We ran r2SCAN on N2 Zn3 in P6₃mc, hexagonal and found that its mean surface energy of the equilibrium shape is 0.61 J/m², its share of the equilibrium shape on its main form of face is 49 %, its flatness of the equilibrium shape is 1.91, its elongation of the equilibrium shape is 1, its sphericity of the equilibrium shape is 0.82 and its formation energy of a 5 nm particle is 0.098 eV per atom.